PbSnSSe [No. 160], (11-20) slab, 12.8 Å film | DFT-LDA | electron affinity χ 3.81 eV
Pb5S2Se2Te [I4mm], (100) surface, 6.5 Å film | DFT (PBEsol) | electron affinity χ 4.08 eV
SrCaSi [No. 62], (001) slab, 18.0 Å film | DFT (PBEsol) | electron affinity χ 2.21 eV
Mg2CdZnO4 [P3m1], (11-20) surface, 6.7 Å film | DFT (PBE) | electron affinity χ 4.02 eV
alpha-gallium(III) oxide, (0001) slab, 4.5 Å film | HSE06@PBE | electron affinity χ 3.35 eV [measured: Ga2O3 (C2/m): electron affinity 4 eV (approximate)]
half-Heusler LiMgAs, (110) slab, 8.8 Å film | r2SCAN meta-GGA | electron affinity χ 2.72 eV
Sb2S3, Sn substituting for Sb (3-fold site) in a sheet, 1 in 12 | HSE06 hybrid DFT | electron affinity χ 5.53 eV
PbO (lead monoxide), ultrathin sheet | LAK | electron affinity χ 1.78 eV
diamond-cubic Ge [Fd-3m], (311) surface, 5.2 Å film, hydrogen-capped | DFT (PBE) | electron affinity χ 3.38 eV
Ag2TaNbO6 [No. 148], (11-20) slab, 10.9 Å film | DFT (PBEsol) | electron affinity χ 3.92 eV
KF (potassium fluoride) [No. 225], (001) slab, 5.4 Å film | DFT (PBEsol) | electron affinity χ 0.78 eV
Cd2AsCl [No. 156], (11-20) slab, 9.0 Å film | PW91 | electron affinity χ 4.42 eV
CdZnS2 [No. 160], (11-20) slab, 7.9 Å film | DFT-LDA | electron affinity χ 4.39 eV
gamma-gallium(II) selenide, ultrathin sheet, 4 layers | HSE06@PBE (remark: doubtful) | electron affinity χ 3.82 eV [measured: GaSe (phase not stated): electron affinity 3.35 eV]
Ba3GaN3, (0001) thin film, about 8 Å thick (on the ordered crystal's own axes), with Sc for the outermost Ga | HSE06 hybrid DFT | electron affinity χ 1.75 eV
CdS (cadmium sulphide) [No. 194], (11-20) slab, 11.5 Å film | DFT-LDA | electron affinity χ 5.37 eV [measured: CdS (P63mc): electron affinity 4.5 eV (approximate value)]
SrZrO2 [No. 160], (11-20) slab, 5.5 Å film | HSE06 hybrid DFT | electron affinity χ 2.42 eV
cubic cadmium selenide [No. 216], (110) slab, 12.9 Å film | DFT (PBEsol) | electron affinity χ 4.56 eV [measured: CdSe (P63mc): electron affinity 4.95 eV (approximate value)]
Na3AsS4 [P-421c], (001) surface, 7.2 Å film | HSE06@PBE | electron affinity χ 3.68 eV
InGaSeTe, neutral selenium-on-tellurium antisite in a sheet, 36-atom cell | r²SCAN+rVV10 (remark: doubtful) | electron affinity χ 4.39 eV
Al2NP [P3m1], (11-20) surface, 12.2 Å film | r²SCAN+D4 | electron affinity χ 3.98 eV
GaAlSb2 [No. 160], (11-20) slab, 8.7 Å film | DFT-LDA | electron affinity χ 4.10 eV
Pb3Ge2Si [No. 156], (11-20) slab, 4.5 Å film | DFT (PBE) | electron affinity χ 4.06 eV
ferroelectric LiNbO3 [R3c], (11-20) surface, 5.2 Å film | DFT (PBE) | electron affinity χ 2.76 eV [measured: LiNbO3 (R3c): electron affinity 1.5 eV]